{"compound": "LiNO2", "space_group": "Imm2", "system": "(110) surface, 13.9 Å film", "method": "SevenNet-l3i5 (machine-learned potential)", "surface energy [J/m2]": 0.06}
{"compound": "B11 ZrAg", "space_group": "P4/nmm", "system": "(100) facet, 5.2 Å film", "method": "DFT (LDA)", "remark": "doubtful: it includes the strain energy of another functional's geometry", "surface energy [J/m2]": 1.95}
{"compound": "ordered PbSe₀.₈Te₀.₂", "space_group": "R3̄m", "system": "(112̄0) facet, 6.5 Å film", "method": "DFT (LDA)", "remark": "doubtful: it includes the strain energy of another functional's geometry", "surface energy [J/m2]": 0.65}
{"compound": "lutetium osmium silicide LuOs₂Si₂", "space_group": "I4/mmm", "system": "(100) facet, 8.2 Å film", "method": "DFT (PBE)", "remark": "doubtful: it includes the strain energy of another functional's geometry", "surface energy [J/m2]": 2.45}
{"compound": "ordered Hf₀.₅Ti₀.₅S₂", "space_group": "Cmmm", "system": "(010) facet, 4.2 Å film", "method": "DFT (PBEsol)", "surface energy [J/m2]": 0.75}
{"compound": "L12 Ni₃Pt", "system": "(111) facet, 4.2 Å film", "method": "PET-OMat-S (machine-learned potential)", "surface energy [J/m2]": 1.81}
{"compound": "molybdenum carbide Mo₆C₅", "space_group": "C2/m", "system": "(110) facet, 4.4 Å film", "method": "DFT (PBEsol)", "surface energy [J/m2]": 2.52}
{"compound": "rhombohedral LaAlO3", "space_group": "R-3c", "system": "(11-20) surface, 8.0 Å film", "method": "r²SCAN+D4", "surface energy [J/m2]": 1.68}